First-principles data

| Crystal | Space group | Case | Functional | Isotropic surface stress f (tensile positive) [N/m] |
|---|---|---|---|---|
| Pt3V2S8 | Pbam | (010) surface, ending in S over Pt and S | DFT-r2SCAN | 0.2 |
| (111) cubic YRuGa3 surface | No. 221 | terminated by half a layer of Y over 3 Ga | DFT-r2SCAN | 2.5 |
| (100) monoclinic Ca5Rh2 surface | No. 15 | terminated by Ca over Rh | DFT-r2SCAN | 1.1 |
| (111) monoclinic Y2TiVO6 surface | No. 14 | terminated by 3 O over O | r2SCAN+U | 1.0 |
| (001) monoclinic Ti4Ta2C5 surface | No. 12 | terminated by half a layer of C over Ti2Ta | DFT-r2SCAN | 1.1 |
| LiDySn | P63mc | (10-10) surface, ending in 2 Dy over Li2Sn2 | DFT-r2SCAN | -0.3 |
| (0001) hexagonal BaZnSn surface | No. 194 | terminated by half a layer of Ba over ZnSn | DFT-r2SCAN | -0.1 |
| Ag3BiTe4 | C2/m | (110) surface, ending in half a plane of Ag over 2 Te | r2SCAN+rVV10 | -0.1 |